r2SCAN on a learned potential's geometries gives an additional Br atom in a-Ti35Si22N43 (mean over cells) (remark: a learned potential made the glass; too high, as those sites weren't relaxed in DFT) a median ΔE of the other sites relative to the lowest-energy site of 4.16 eV.